r²SCAN shifted to the HSE06 gap predicts that Hf2N2Se (space group P-3m1) has an ordinary index no at 589 nm (E ⊥ c) of 2.97 and a real part of the refractive index for E ∥ c at 589 nm of 3.08.